Relaxed structures from a DFT study of a free-standing (101) film of 10 cation layers cut from polar orthorhombic (Pca21) Hf0.5Zr0.5O2; polar axis c, Hf and Zr in alternate planes, bare

They can include metastable forms, forms that only their symmetry keeps from distorting, and reference structures, such as a clean host or a free molecule. Many lattices were held, and may come from another functional. Learned potentials proposed many of the starting structures, and made any amorphous part.

A film (10 Hf, 40 O and 10 Zr atoms), relaxed in r2SCAN+rVV10:
60
Lattice="5.0387 0 0 0 7.3042 0 0 0 30.7" pbc="T T F"
O 4.646 2.912 7.022
O 2.506 5.775 6.998
O 0.064 5.675 7.188
Hf 1.307 0.042 7.449
Zr 1.212 3.993 7.447
O 2.095 1.954 7.537
O 4.542 0.461 8.318
Hf 3.795 5.786 8.745
Zr 3.818 2.307 8.782
O 2.534 4.107 9.1
O 0.036 4.047 9.215
O 2.035 6.95 9.208
O 2.528 1.961 10.583
O 4.47 6.391 10.616
O 0.013 1.862 10.715
Hf 1.287 3.66 10.888
Zr 1.248 0.183 11.049
O 1.94 5.496 11.495
O 4.491 3.982 11.933
Hf 3.78 2.029 12.408
Zr 3.786 5.791 12.545
O 2.514 0.357 12.74
O 5.03 0.238 12.833
O 1.971 3.091 12.787
O 2.518 5.474 14.241
O 4.444 2.6 14.252
O 5.038 5.357 14.359
Hf 1.257 7.181 14.513
Zr 1.256 3.661 14.623
O 1.913 1.695 15.14
O 4.463 0.181 15.554
Hf 3.767 5.526 16.06
Zr 3.78 1.998 16.182
O 2.508 3.853 16.352
O 1.954 6.602 16.424
O 5.025 3.738 16.466
O 2.511 1.673 17.872
O 4.449 6.109 17.889
O 5.033 1.548 17.973
Hf 1.25 3.383 18.147
Zr 1.258 7.16 18.278
O 1.928 5.195 18.757
O 4.476 3.68 19.208
Hf 3.75 1.701 19.645
Zr 3.794 5.524 19.801
O 2.512 0.044 19.989
O 1.96 2.803 20.062
O 5.025 7.25 20.123
O 4.476 2.228 21.491
O 2.525 5.17 21.485
O 5.028 5.103 21.604
Zr 1.232 3.394 21.929
Hf 1.259 6.875 21.926
O 1.956 1.418 22.377
O 4.598 7.2 23.137
Hf 3.682 5.197 23.214
Zr 3.766 1.823 23.277
O 2.516 3.532 23.499
O 4.94 3.433 23.702
O 2.123 6.323 23.674
